First-principles data

When La$_{2}$YRh$_{4}$Sn$_{3}$ intermetallic (P-4m2, tetragonal) is calculated with DFT (r2SCAN), the Rh–Sn nearest-neighbor distance is 2.61 Å, the Y–Rh nearest-neighbor distance is 2.78 Å and the La–Sn nearest-neighbor distance is 3.39 Å.

We ran DFT (r2SCAN) on Co$_{7}$Pd intermetallic (Fm-3m, cubic) and found that its d$_{NN}$(Co–Co) is 2.53 Å and its Co–Pd nearest-neighbor distance is 2.53 Å.

When strontium platinum silicide (Sr$_{2}$PtSi$_{3}$) (Fmmm, orthorhombic) is calculated with DFT (r2SCAN), the Pt–Si nearest-neighbor distance is 2.38 Å and the Sr–Si nearest-neighbor distance is 3.32 Å.

We ran DFT (r2SCAN) on thallium mercury palladium fluoride (TlHg$_{2}$PdF$_{8}$) (P-1, triclinic) and found that its Pd–F nearest-neighbor distance is 1.95 Å, its Hg–F nearest-neighbor distance is 2.04 Å and its Tl–F nearest-neighbor distance is 2.72 Å.